{"formula": "reaction Al(CH3)2Cl* → Al(CH3)2* + Cl* on Al-terminated θ-CuAl2(001) precovered with 2.2 acac per nm²", "case": "1.83 nm² cell, acac: acetylacetonate", "xc": "harmonic transition-state theory on RPBE//rev-vdW-DF2", "remark": "the surface itself rearranges; the layer has a lower arrangement that the search missed; the saddle has no imaginary mode on a rigid slab; may be too fast, as any rise to the separated fragments isn't counted; the reactant is unbound in this method, so this means little", "log10 k_fwd (s⁻¹) at 200 °C": 1.9, "log10 k_fwd (s⁻¹) at 300 °C": 3.7, "log10 k_fwd (s⁻¹) at 400 °C": 5.0}
{"formula": "the reaction SiI2OC(CH3)(CHC(CH3)(O))* → SiIOC(CH3)(CHC(CH3)(O))* + I* on Si-terminated MnP-type RhSi(011) (axes b < a < c)", "xc": "harmonic transition-state theory on rev-vdW-DF2", "remark": "this method missed its lab check on barriers; the barrier may be too low, as DFT didn't follow the whole path", "log10 k_fwd (s⁻¹) at 200 °C": 8.4, "log10 k_fwd (s⁻¹) at 300 °C": 9.1, "log10 k_fwd (s⁻¹) at 400 °C": 9.6, "log10(k_rev/s⁻¹) at 300 °C, per site at unit coverages": 4.7}
{"formula": "surface decomposition of CHNH* to CNH* + H* on the Al termination of Al₃Ta(110)", "xc": "harmonic transition-state theory on optB88-vdW//rev-vdW-DF2", "remark": "the same calculation in rev-vdW-DF2 missed its lab check on barriers", "log10 k_fwd (s⁻¹) at 200 °C": -1.7, "log10 k_fwd (s⁻¹) at 300 °C": 0.9, "log10 k_fwd (s⁻¹) at 400 °C": 2.7, "log10(k_rev/s⁻¹) at 300 °C, per site at unit coverages": 8.0}
{"formula": "dissociation of adsorbed Co(CH₃N(CH₂)CH₂CH₂N(CH₃)CH₃) into adsorbed Co and adsorbed CH₃N(CH₂)CH₂CH₂N(CH₃)CH₃ on Co/Si-terminated CoSi(100)", "xc": "harmonic transition-state theory on RPBE//rev-vdW-DF2", "remark": "DFT didn't follow the whole path", "log10 k_fwd (s⁻¹) at 200 °C": -9.1, "log10 k_fwd (s⁻¹) at 300 °C": -5.3, "log10 k_fwd (s⁻¹) at 400 °C": -2.6, "log10(k_rev/s⁻¹) at 300 °C, per site at unit coverages": 2.2}
{"formula": "B–O bond scission of BO* to B* + O* over Rh(211)", "xc": "harmonic transition-state theory on optB88-vdW//rev-vdW-DF2", "remark": "the same calculation in rev-vdW-DF2 missed its lab check on barriers", "log10 k_fwd (s⁻¹) at 200 °C": -7.1, "log10 k_fwd (s⁻¹) at 300 °C": -3.7, "log10 k_fwd (s⁻¹) at 400 °C": -1.2, "log10(k_rev/s⁻¹) at 300 °C, per site at unit coverages": 4.7}
{"formula": "reaction Ir(cod)(Cp)* → Ir(cod)* + (Cp)* on Ir(211)", "case": "cod: 1,5-cyclooctadiene", "xc": "harmonic transition-state theory on RPBE//rev-vdW-DF2", "remark": "the path may rise further; only an estimate, as no saddle converged", "log10 k_fwd (s⁻¹) at 200 °C": 13.0, "log10 k_fwd (s⁻¹) at 300 °C": 13.1, "log10 k_fwd (s⁻¹) at 400 °C": 13.1, "log10(k_rev/s⁻¹) at 300 °C, per site at unit coverages": -16.2, "log10 of the reaction probability per incident gas molecule at 300 °C": -6.3}
{"formula": "CHCCHC* + O* -> CCHCC* + OH* on Co (0001)", "xc": "harmonic transition-state theory on optB88-vdW//rev-vdW-DF2", "remark": "the same calculation in rev-vdW-DF2 missed its lab check on barriers", "base-10 logarithm of the per-site forward rate constant in s⁻¹ at 200 °C and unit coverages": -2.5, "base-10 logarithm of the per-site forward rate constant in s⁻¹ at 300 °C and unit coverages": 0.3, "base-10 logarithm of the per-site forward rate constant in s⁻¹ at 400 °C and unit coverages": 2.3, "log10(k_rev/s⁻¹) at 300 °C, per site at unit coverages": 5.7}
{"formula": "RuOF(a) → RuO(a) + F(a) on the Ru(0001) surface with a preadsorbed nitrogen density of 5.9 atoms/nm²", "case": "slab cell with a surface area of 1.02 nm²", "xc": "harmonic transition-state theory on optB88-vdW//rev-vdW-DF2", "remark": "the same calculation in rev-vdW-DF2 missed its lab check on clean surfaces' barriers; the barrier may be too high, as the path starts above the reactants' lowest state", "log10 k_fwd (s⁻¹) at 200 °C": 1.2, "log10 k_fwd (s⁻¹) at 300 °C": 3.1, "log10 k_fwd (s⁻¹) at 400 °C": 4.5, "log10(k_rev/s⁻¹) at 300 °C, per site at unit coverages": 1.7}
{"formula": "MoF₆(a) + H(a) → MoF₅(a) + HF(a) reaction on the Si-terminated (101̄1) slab of hexagonal MoSi₂", "xc": "harmonic transition-state theory on r2SCAN+rVV10//rev-vdW-DF2", "remark": "the same calculation in rev-vdW-DF2 missed its lab check on barriers; the surface itself rearranges; only an estimate, as no saddle converged", "base-10 logarithm of the per-site forward rate constant in s⁻¹ at 200 °C and unit coverages": -8.3, "base-10 logarithm of the per-site forward rate constant in s⁻¹ at 300 °C and unit coverages": -4.5, "base-10 logarithm of the per-site forward rate constant in s⁻¹ at 400 °C and unit coverages": -1.9, "log10(k_rev/s⁻¹) at 300 °C, per site at unit coverages": 1.9}
{"formula": "BH₃* + Cl* -> BH₂* + HCl* on Mo (321)", "xc": "harmonic transition-state theory on optB88-vdW//rev-vdW-DF2", "remark": "the same calculation in rev-vdW-DF2 missed its lab check on barriers; the barrier may be too low, as DFT didn't follow the whole path", "base-10 logarithm of the per-site forward rate constant in s⁻¹ at 200 °C and unit coverages": -15.7, "base-10 logarithm of the per-site forward rate constant in s⁻¹ at 300 °C and unit coverages": -10.3, "base-10 logarithm of the per-site forward rate constant in s⁻¹ at 400 °C and unit coverages": -6.5, "log10(k_rev/s⁻¹) at 300 °C, per site at unit coverages": 7.6}
{"formula": "WOCl₄* + B* -> WOCl₃* + BCl* on W (110)", "xc": "harmonic transition-state theory on r2SCAN+rVV10//rev-vdW-DF2", "remark": "the same calculation in rev-vdW-DF2 missed its lab check on barriers; the barrier may be far too high, as the path may not begin at the reactant's lowest pose", "base-10 logarithm of the per-site forward rate constant in s⁻¹ at 200 °C and unit coverages": 5.0, "base-10 logarithm of the per-site forward rate constant in s⁻¹ at 300 °C and unit coverages": 6.4, "base-10 logarithm of the per-site forward rate constant in s⁻¹ at 400 °C and unit coverages": 7.3, "log10(k_rev/s⁻¹) at 300 °C, per site at unit coverages": 1.1}
{"formula": "SiH₂CH₃* → CH₃* + SiH₂* on Ni(111)", "xc": "harmonic transition-state theory on RPBE//rev-vdW-DF2", "log10 k_fwd (s⁻¹) at 200 °C": -0.6, "log10 k_fwd (s⁻¹) at 300 °C": 1.6, "log10 k_fwd (s⁻¹) at 400 °C": 3.2, "log10(k_rev/s⁻¹) at 300 °C, per site at unit coverages": 8.4}
{"formula": "the reaction NbCl2* → NbCl* + Cl* on Si-terminated NbSi2(10-12)", "xc": "harmonic transition-state theory on r2SCAN+rVV10//rev-vdW-DF2", "remark": "the same calculation in rev-vdW-DF2 missed its lab check on barriers; the surface itself rearranges; the saddle has no imaginary mode on a rigid slab", "log10 k_fwd (s⁻¹) at 200 °C": 10.8, "log10 k_fwd (s⁻¹) at 300 °C": 11.3, "log10 k_fwd (s⁻¹) at 400 °C": 11.6}
{"formula": "adsorbed MoF₆ + adsorbed H → adsorbed MoF₅ + adsorbed HF on Si-terminated Mo₅Si₃(110)", "xc": "harmonic transition-state theory on RPBE//rev-vdW-DF2", "remark": "a much lower path may exist; DFT didn't follow the whole path", "base-10 logarithm of the per-site forward rate constant in s⁻¹ at 200 °C and unit coverages": -8.4, "base-10 logarithm of the per-site forward rate constant in s⁻¹ at 300 °C and unit coverages": -4.7, "base-10 logarithm of the per-site forward rate constant in s⁻¹ at 400 °C and unit coverages": -2.1, "log10(k_rev/s⁻¹) at 300 °C, per site at unit coverages": -0.6}
{"formula": "the reaction Ti(NH2)(HI)I3* → Ti(NH2)I3* + HI* on N/Ti-terminated TiN(100)", "xc": "harmonic transition-state theory on optB88-vdW//rev-vdW-DF2", "remark": "the same calculation in rev-vdW-DF2 missed its lab check on barriers; a pose with a barely broken bond is lower; the path may rise further; only an estimate, as no saddle converged", "log10 k_fwd (s⁻¹) at 200 °C": 12.2, "log10 k_fwd (s⁻¹) at 300 °C": 12.2, "log10 k_fwd (s⁻¹) at 400 °C": 12.2}
{"formula": "the reaction OH* → H* + O* on Si-terminated CoSi2(111)", "xc": "harmonic transition-state theory on RPBE//rev-vdW-DF2", "log10 k_fwd (s⁻¹) at 200 °C": 2.3, "log10 k_fwd (s⁻¹) at 300 °C": 4.0, "log10 k_fwd (s⁻¹) at 400 °C": 5.2, "log10(k_rev/s⁻¹) at 300 °C, per site at unit coverages": 6.9}